DFT results

amorphous phase of In-Ga-Zn-O with 1:3:2 cation stoichiometry, In atom (bonded to 5 O at 2.09 to 2.18 Å), defect-free, quenched sample 4 / LAK on r²SCAN geometries (remark: such values missed their lab check, which had only other elements; a learned potential made the glass) / QCC C_Q for In-115 -227 MHz